Crystal & Symmetry & System & Theory & Remark & Result \\
\hline
pristine bixbyite In2O3(111) surface & - & top In atom (originally bonded to 5 O) carrying 3 Cl and 1 TMEDA (the surface has 3 H on its O atoms; TMEDA = tetramethylethylenediamine), 1.78 nm² cell & r2SCAN+rVV10 & a state may be metastable & net Bader charge on the In atom 1.76 e; total Bader charge of the ligands -1.73 e; outward movement of the In atom 2.50 angstrom; shortest In–surface bond length 2.14 angstrom; Nb(In–surface), remaining 1 \\
substrate-free Hf0.5Zr0.5O2 film 3 cation layers thick, cut parallel to the (100) plane of the antipolar Pbca crystal & - & indexed on a 10.0 × 5.2 × 5.1 Å cell, Hf and Zr in alternate planes, bare & HSE06 on r2SCAN+rVV10 geometries & not checked against measurements; it may have no barrier to the lower form; only metastable & γ_surf (mean of both faces) 2.11 J/m2; energy above the bulk monoclinic (P21/c) polymorph 1218.3 meV per cation; absolute vacuum-level difference between the two surfaces 0.23 eV \\
monoclinic HfO2 & P21/c & F on O's site, on the O site with 3 Hf neighbours at a mean 2.08 Å, net spin 1 μB at charge 0 and 0 μB at charge -1 & HISS & a lower electronic state was found; such values missed their lab check & lattice relaxation energy in charge state 0, starting from the relaxed structure of charge state -1 0.91 eV; SHR in charge state 0, from the geometry of charge state -1 26; effective phonon frequency ħΩ for charge state 0 in the 0/-1 configuration coordinate diagram 28 meV; lattice relaxation energy in charge state -1, starting from the relaxed structure of charge state 0 0.66 eV; SHR in charge state -1, from the geometry of charge state 0 17; effective phonon frequency ħΩ for charge state -1 in the 0/-1 configuration coordinate diagram 27 meV \\
the aqueous equilibrium [VO(H2O)5]²⁺ + NH3 ⇌ [VO(NH3)(H2O)4]²⁺ + H2O & - & - & ωB97M-V/C-PCM//B3LYP-D4 with no outer waters & the same calculation in ωB97M-V/SMD missed its lab check & log stability constant (log₁₀ K) at 25 °C 7.4 \\
reaction acac* + HI* → Hacac* + I* on Ir(111) & - & Hacac: acetylacetone (enol), acac: acetylacetonate & rev-vdW-DF2 & not checked against measurements & surface reaction energy ΔE, each adsorbate in its own cell -1.68 eV \\
the gas-phase ion-pair formation e⁻ + RhH(PF3)4 → RhH(PF3)3⁺ + PF3⁻ + e⁻ & - & - & ωB97M-V//ωB97X-D3(BJ) & not checked against measurements & thermochemical onset at 0 K 9.97 eV \\
fluorine loss from adsorbed SiF2I (SiF2I* → SiFI* + F*) on the Si/Ti-terminated C54-TiSi2(131) slab with bulk axes a < b < c & - & - & harmonic transition-state theory on r2SCAN+rVV10//rev-vdW-DF2 & the same calculation in rev-vdW-DF2 missed its lab check on barriers & log10 of the forward rate constant in s⁻¹ at 200 °C 6.9; log10 of the forward rate constant in s⁻¹ at 300 °C 7.8; log10 of the forward rate constant in s⁻¹ at 400 °C 8.5; base-10 logarithm of the per-site reverse rate constant in s⁻¹ at 300 °C and unit coverages 1.9 \\
product-complex minimum on the gas-phase potential energy surface for the protolysis TaF5 + HI → TaF4I + HF & - & singlet & ωB97X-D3(BJ) & - & entropy minus the summed entropies of the isolated reactants, all at 1 bar and 298 K -125.4 J/(mol K); net Hirshfeld charge on the first reactant moiety -0.07 e \\
SiH2F* dissociation to SiHF* + H* at the (111) surface of molybdenum & - & - & r2SCAN+rVV10//rev-vdW-DF2 & the same calculation in rev-vdW-DF2 missed its lab check & forward barrier Ea,fwd, referenced to the adsorbed reactant 0.27 eV \\
amorphous InGaZnO_x (In/Ga/Zn molar ratio 1/1/2) & - & O atom (bonded to 1 Ga and 3 Zn; 3.40 Å from the defect) at interstitial H (charge +1; as a hydroxyl; nearest metals Ga at 2.5 Å, Zn at 2.6 Å, Zn at 2.6 Å, Ga at 2.7 Å and In at 2.7 Å) & r2SCAN & not checked against measurements; a learned potential made the glass; without the cell's charged background, about 0.2 eV higher per unit of positive charge; with the core hole its sign may differ & O 1s binding energy shift in the initial-state approximation, relative to the O mean in the pristine film -0.17 eV; initial-state chemical shift of the O 1s XPS binding energy from the same atom's defect-free value 0.17 eV \\
diamond cubic Si & - & (N_Si + Au_Si) complex, charge +1, spin 1/2, about C1 symmetry, nucleus: Si with 4 Si at 2.32 to 2.36 Å, 6.09 Å from the atom with the most spin & r2SCAN on HSE06 geometries & the isotropic part lacks core polarization & isotropic ²⁹Si hyperfine parameter A_iso -14.7 MHz; b(²⁹Si) (A∥ = a + 2b) -4.65 MHz \\
InAs & F-43m, no. 216 & antimony on an indium site at an antiphase domain boundary lying on (110), after sliding sideways from the ideal structure, charge 0 & PBEsol on r2SCAN geometries & not checked against measurements; the reference site may not be converged & segregation energy at the site closest to the fault plane (negative = bound) -0.298 eV \\